Calculations on ScIrAu2 in #123 with r2SCAN yield a unscreened plasma energy of free electrons of 3.08 eV, a least unscreened plasma energy over polarisations of 2.66 eV, a lowest plasmon of 11.68 eV, a sunlight absorbed by an opaque piece of 40 %, a daylight through a 10 nm film of 10 % and a width of hyperbolic range of 0.00 eV.
With r2SCAN, we obtain for Ag2Zn2Ga7 in #15 a states at the Fermi level of 0.29 per eV per atom.
With r2SCAN, we obtain for ε-TaN in #189 a colour CIELAB (L*) of 71, a colour CIELAB (a*) of 1, a colour CIELAB (b*) of -3 and a colour CIELAB (C*) of 3.
With r2SCAN, we obtain for KCdPdF6 in #74 a formation energy of -2.2 eV/atom.
Calculations on LaCe2CuN4 in #63 with r2SCAN yield a mean Bader charge (La) of 1.87 e, a mean Bader charge (Ce) of 1.97 e, a mean Bader charge (Cu) of 0.50 e and a mean Bader charge (N) of -1.58 e.
Calculations on Ag2CuRhO4 in #10 with HSE06 yield a computed band gap of 0.8 eV.
With r²SCAN+rVV10, we obtain for FrCaBiCl6 in P312 a formation energy of -2.0 eV/atom.
With r2SCAN, we obtain for Zn3(PO4)2·H2O in #14 an electron mass (along b) of 0.44 m_e, an electron mass (normal to the ab plane) of 0.45 m_e and an electron mass (along a) of 0.49 m_e.
Calculations on Cs6Au5I in #12 with r2SCAN yield a mean Bader basin volume (Cs) of 41.7 Å³, a mean Bader basin volume (Au) of 53.8 Å³ and a mean Bader basin volume (I) of 62.5 Å³.
Calculations on Hf2Ni9Te in #123 with r2SCAN yield a mean Bader charge (Hf) of 1.60 e, a mean Bader charge (Ni) of -0.35 e and a mean Bader charge (Te) of -0.07 e.
With r²SCAN+rVV10 shifted to the HSE06 gap, we obtain for C11H12N2O2 in #4 a refractive index at long wavelengths of 1.74, an electronic permittivity of 3.02, a refractive index at 589 nm of 1.78, a birefringence at long wavelengths of 0.295, a birefringence at 589 nm of 0.341 and a Abbe number of 25.
Calculations on Ti2GeH in #140 with r2SCAN yield a states at the Fermi level per eV per atom of its element (Ti 3d) of 0.84, a states at the Fermi level per eV per atom of its element (Ge 4s) of 0.002, a states at the Fermi level per eV per atom of its element (Ge 4p) of 0.037 and a states at the Fermi level per eV per atom of its element (H 1s) of 0.008.